Calculated properties

Formula	System	Method	Remark	Dy segregation energy relative to the film center, negative when favorable [eV per Dy]
free-standing (-111) slab of monoclinic (P21/c) HfO2 with 6 cation layers	Hf-site Dy doping in the second metal layer, 2 Dy and 1 vacant O site per 44 Å² of film, uncapped	LDA on r²SCAN+rVV10 geometries	the same calculation in r2SCAN+rVV10 missed its lab check; includes a move of the O vacancy to the surface	-0.584